Simulation summary

| formula | space group | system | method | remark | result |
|---|---|---|---|---|---|
| Ru_i in amorphous GeSe | - | charge +4, Fermi level at mid-gap, mean over cells' lowest sites | DD-PBE0 on r2SCAN geometries | not checked against measurements; a learned potential made the glass; charge or spin leaves the guest in some cells | incorporation energy relative to an isolated Ru atom -4.94 eV |
| ordered In0.5Al0.5P | P-4m2, No. 115 | tantalum at an interstitial site (Ta_i), in the growth that favours it most, with chemical potentials relative to the elements of -1.29 eV for Ta | r2SCAN with HSE06 band edges | a lower state may be missing; not checked against measurements | defect formation energy of the +2 charge state for E_F at the valence band edge 2.89 eV; defect formation energy of the +1 charge state for E_F at the valence band edge 4.01 eV; defect formation energy of the 0 charge state for E_F at the valence band edge 5.71 eV; defect formation energy of the -1 charge state for E_F at the valence band edge 7.89 eV; formation energy with the Fermi level at midgap 5.15 eV |
| β-Si3N4(0001) with surface densities of 6.0 nm⁻² for NH2 and 6.0 nm⁻² for NH | - | band of the bend of NH bonded to Ru and Si (mixed with the bend of CH bonded to two C and Ru; the higher in wavenumber of 2 such; one mode per cell) at the reacting site after the step N-H* + RuCp2 → N-Ru(C5H5)* + CpH, 1.5 nm² cell | r2SCAN+rVV10 | the product may have lower forms | proportion of the band due to the named motion 56 % |
| theta-Al2O3 | C2/m | Hf on Al's site next to interstitial H, charge +1, spin 1/2, on the Al site with 6 O at a mean 1.93 Å, about Cs symmetry, nucleus: O with 3 Al at 1.77 to 1.88 Å, 2.88 Å from the atom with the most spin | r2SCAN on HSE06 geometries | this charge is never the stable one | ¹⁷O quadrupole coupling constant 3.26 MHz; site spin magnetisation (Voronoi-cell integration) 0.049 electrons |
| InGaZnO4 | P2/m | Tc on Ga's site, Ga and Zn ordered in rows, charge +1, spin 3/2, about Cs symmetry, nucleus: In with 6 O at 2.15 to 2.32 Å, 3.72 Å from the atom with the most spin | r2SCAN on HSE06 geometries | - | quadrupolar coupling constant C_Q of ¹¹⁵In 223 MHz; site spin magnetisation (Voronoi-cell integration) 0.005 electrons |
| subsurface interstitial H under the Al-terminated θ-CuAl2(001) surface | - | 1.4 H atoms/nm², most stable site 2.15 to 5 Å deep | r2SCAN+rVV10 on rescaled rev-vdW-DF2 geometries | the same calculation in rev-vdW-DF2 missed its lab check on pure metals | absorption energy of H relative to ½ H2(g) (negative = exothermic) 0.45 eV; energy difference ΔE with respect to H at the surface adsorption site 0.49 eV |
| Ru_i in amorphous TeO2 | - | Fermi level at mid-gap | r2SCAN | not checked against measurements; a learned potential made the glass | most stable charge state 1 e |
| NiSi (nickel monosilicide) | Pnma, No. 62 | Pt-H pair (Pt on Ni's site and interstitial H), MnP type structure, 96-site supercell, 3.38 Å apart, sharing 1 host neighbour, H beside 3 Ni and 2 Si | r2SCAN | - | change in relaxation volume upon pair formation 0.0 Å³; maximum host-atom displacement 0.16 angstrom; q_Bader(Pt) -1.65 e; closest Pt-Si contact 2.36 angstrom; off-center displacement of Pt 0.05 angstrom; q_Bader(H) -0.28 e |